formula; case; method; remark; Ea relative to separately adsorbed reactants [eV]
IrF6* + Si* → IrF5* + SiF* on Ir(211) predosed to 3.7 Si per nm²; supercell area of 1.09 nm²; optB88-vdW//rev-vdW-DF2; "the same calculation in rev-vdW-DF2 missed its lab check on clean surfaces' barriers; it may split as it lands; only an estimate, as no saddle converged"; 0.57